Mg3ZnTi2O8 (R-3m); SevenNet-l3i5 (machine-learned potential); formation energy: -2.69 eV per atom
V2Ir3 (#139); LDA; formation energy: -0.24 eV per atom
Y6NbSe12 (R-3); HSE06; formation energy: -1.72 eV per atom
Sr4SSe3 (R-3m); optPBE-vdW; formation energy: -2.22 eV per atom
SrSe3 (Pc); rev-vdW-DF2 (remark: doubtful: it includes the strain energy of another functional's geometry); formation energy: -1.01 eV per atom
ZrNiCuSi2 (#119); TM; formation energy: -0.78 eV per atom
Ti2CuPd5 (#139); PBEsol; formation energy: -0.54 eV per atom
BaAg2AuZn (#107); HSE06 (remark: doubtful: it includes the strain energy of another functional's geometry); formation energy: -0.29 eV per atom
PbSbO2Br (#11); HSE06; formation energy: -1.21 eV per atom
SrAgIn (Imm2); SCAN (remark: doubtful: it includes the strain energy of another functional's geometry); formation energy: -0.51 eV per atom
BaAlAs2O8 (#164); r2SCAN+D4; formation energy: -2.04 eV per atom
Ca2MgAsSb (#36); rev-vdW-DF2 (remark: doubtful: it includes the strain energy of another functional's geometry); formation energy: -1.02 eV per atom